- BaNiN (Pnma): r²SCAN+rVV10 mass density 5.82 g/cm3, E_coh per atom 4.57 eV per atom, Fermi-level density of states 0.11 per eV per atom